First-principles data

Sr2N2Cl (C2/c)
functional: PET-OMAD-S (machine-learned potential)
enthalpy of formation: -1.29 eV atom⁻¹

TiVSeTe3 (P3m1)
functional: rVV10
enthalpy of formation: -0.46 eV atom⁻¹

AgBiO2 (C2/m)
functional: PBEsol
enthalpy of formation: -0.76 eV atom⁻¹

MnPd7 (Fm-3m)
functional: PBEsol
remark: not the ground state
enthalpy of formation: -0.10 eV atom⁻¹

Ag2Hg2P2Se7S (P1)
functional: PBEsol+D3(BJ)
remark: doubtful: it includes the strain energy of another functional's geometry
enthalpy of formation: -0.08 eV atom⁻¹

K2ZrTaO6 (Fm-3m)
functional: SCAN+rVV10
enthalpy of formation: -2.90 eV atom⁻¹

BaCaCu2Ga2 (P-3m1)
functional: HSE06
remark: doubtful: it includes the strain energy of another functional's geometry
enthalpy of formation: -0.26 eV atom⁻¹

Tl4GeBi2S (I-42m)
functional: r2SCAN
enthalpy of formation: 0.13 eV atom⁻¹